| Compound | Symmetry | System | Functional | Remark | Result |
|---|---|---|---|---|---|
| S5Th2 | Pbcn | vacancy on the Th sublattice (V(Th)) | r2SCAN with HSE06 band edges | further charges may be stable | transition level above valence band (+2/0) 0.24 eV; transition level below conduction band (+2/0) 2.50 eV; transition level above valence band (0/-1) 0.87 eV; transition level below conduction band (0/-1) 1.86 eV; transition level above valence band (-1/-4) 0.88 eV; transition level below conduction band (-1/-4) 1.86 eV |
| CCsNS | Pnma | H interstitial defect (H(i)) | DD-RSH-CAM | - | transition level above valence band (+1/0) 3.79 eV; transition level below conduction band (+1/0) 3.52 eV; transition level above valence band (0/-1) 4.08 eV; transition level below conduction band (0/-1) 3.23 eV |
| Al2GaP3 | Cc | P on the Al site (P(Al)), Wyckoff position 4a (0.5, 0.08, 0.5) | HSE06 hybrid DFT | - | transition level above valence band (+2/+1) 1.35 eV; transition level below conduction band (+2/+1) 0.94 eV; transition level above valence band (+1/0) 1.42 eV; transition level below conduction band (+1/0) 0.87 eV |
| cubic ZnIn2S4 | Fd-3m | Sn on In's site | DD-RSH-CAM | further charges may be stable | transition level above valence band (+1/0) 2.40 eV; transition level below conduction band (+1/0) 0.37 eV; transition level above valence band (0/-1) 2.48 eV; transition level below conduction band (0/-1) 0.29 eV |
| alpha-Al2O3 | R-3c | Mg-N pair (Mg(Al)–N(O)) | PBE0 | - | transition level above valence band (+3/+2) 1.39 eV; transition level above valence band (+2/+1) 1.90 eV; transition level above valence band (+1/0) 2.00 eV; transition level above valence band (0/-1) 2.31 eV |
| stannite CdCu2SiTe4 | - | Cu on the Si site (Cu(Si)) | HSE06 hybrid DFT | - | transition level above valence band (-1/-2) 0.66 eV; transition level below conduction band (-1/-2) 0.64 eV; transition level above valence band (-2/-3) 1.22 eV; transition level below conduction band (-2/-3) 0.07 eV |
| monoclinic O2Zr | P21/c | Cl-Ga pair (Cl(O)–Ga(Zr)) | PBE0 | the host may rearrange around Cl_O–Ga_Zr(+4) | transition level above valence band (+4/0) 1.13 eV |
| La2O7Si2 | P1 | Fe dopant on a La site (Fe(La)), Wyckoff position 1a (0.06, 0.53, 0.48) | HSE06 hybrid DFT | - | transition level above valence band (+1/0) 0.77 eV; transition level below conduction band (+1/0) 5.39 eV; transition level above valence band (0/-1) 2.33 eV; transition level below conduction band (0/-1) 3.83 eV; transition level above valence band (-1/-2) 5.56 eV; transition level below conduction band (-1/-2) 0.61 eV |
| In3Sc3Se8Zr | R-3m | vacancy on the Sc sublattice (V(Sc)) | HSE06 hybrid DFT | further charges may be stable | transition level above valence band (0/-1) 0.00 eV; transition level below conduction band (0/-1) 0.29 eV; transition level above valence band (-1/-2) 0.01 eV; transition level below conduction band (-1/-2) 0.28 eV; transition level above valence band (-2/-3) 0.03 eV; transition level below conduction band (-2/-3) 0.26 eV |
| zinc-blende GeSi | - | Au dopant on a Ge site (Au(Ge)) | r2SCAN with HSE06 band edges | further charges may be stable | transition level above valence band (0/-1) 0.51 eV; transition level below conduction band (0/-1) 0.58 eV; transition level above valence band (-1/-2) 1.03 eV; transition level below conduction band (-1/-2) 0.07 eV |
| Cd7Te8Zn | F-43m | Te on the Zn site (Te(Zn)) | r2SCAN+rVV10 with HSE06 band edges | - | transition level above valence band (+2/+1) 0.01 eV; transition level below conduction band (+2/+1) 1.59 eV; transition level above valence band (+1/0) 0.44 eV; transition level below conduction band (+1/0) 1.16 eV; transition level above valence band (0/-1) 1.21 eV; transition level below conduction band (0/-1) 0.40 eV |
| BGeLiO4 | I-4 | vacancy on the O sublattice (V(O)) | DD-RSH-CAM | further charges may be stable | transition level above valence band (+2/+1) 4.56 eV; transition level below conduction band (+2/+1) 4.71 eV; transition level above valence band (+1/0) 4.73 eV; transition level below conduction band (+1/0) 4.54 eV |